DFT results

We ran HSE06 on LuBaTe₂H (P4/mmm) and found that its E_f is -1.41 eV atom⁻¹.
We ran optPBE-vdW on Hf₃PN (Cmcm) and found that its E_f is -1.38 eV atom⁻¹.
When Ti2HgBr4 (C2/m) is calculated with LDA (remark: doubtful: it includes the strain energy of another functional's geometry), the E_f is -1.23 eV atom⁻¹.
We ran PET-OMat-S (machine-learned potential) on Au₂Ca (P6/mmm) and found that its E_f is -0.72 eV atom⁻¹.
We ran rSCAN on TiSnPb₂O₆ (P4/mmm) and found that its E_f is -2.11 eV atom⁻¹.
We ran r2SCAN on Al₄InAsPSb₃ (P1) (P1 order with 60% unlike pairs) and found that its E_f is -0.36 eV atom⁻¹.
We ran r2SCAN+rVV10 on Ti₄S₂Te₃Se₃ (Pm) and found that its E_f is -1.08 eV atom⁻¹.
When Ba3Al2In4 (C2/m) is calculated with PBEsol, the E_f is -0.39 eV atom⁻¹.